Computed values

| Crystal | Space group | System | Functional | Result |
|---|---|---|---|---|
| orthorhombic NiSi | Pnma, #62 | Fe$_{\mathrm{Ni}}$, x_Fe = 12.5% | PBE | lattice constant a 5.293 Å; lattice parameter b 3.170 Å; cell length c 5.794 Å; mean distance between the dopant and its 10 nearest neighbours 2.484 Å; volumetric strain based on volume per atom -0.550 % |
| WMoN | I4$_1$md, #109 | (110) face, 4.5 Å slab | PBEsol | WF 4.27 eV |